Calculated properties

- InV₂C [#194]: r2SCAN meta-GGA formation enthalpy -0.46 eV per atom
- CoCr₃NbTa [#13], superlattice, 2/2 stacking: SOGGA net magnetization 0.09 μ_B/atom
- TmCd3 [Pm-3m]: PBEsol+SOC net magnetization 0.28 μ_B/atom
- ReTe2 [P63/mmc]: HSE06 hybrid DFT calculated E_gap 0.00 eV
- GaInCu₂O₄ [#166], superlattice, 2/2 stacking: r2SCAN meta-GGA (remark: doubtful) mh* (harmonic average over directions) 3.020 mₑ
- Ta₂LiNaO₆ [#146], superlattice, 2/2 stacking: SevenNet-l3i5 (machine-learned potential) volume 11.7 A^3/atom
- Li2RuIrNi2Ga2 [P-4m2], 1 + 1 superlattice: r2SCAN meta-GGA near-Fermi-level density of states (DOS, window half-width ≈ 0.4 eV) 0.573 states/eV per atom
- Fe4Pt6CoNi [P4/mmm], 2 + 2 superlattice: DFT (PBEsol) near-Fermi-level density of states (DOS, window half-width ≈ 0.4 eV) 1.025 states/eV per atom, DOS spin polarization near EF -32.12 %, maximum spin magnetic moment on a single atom 2.884 μB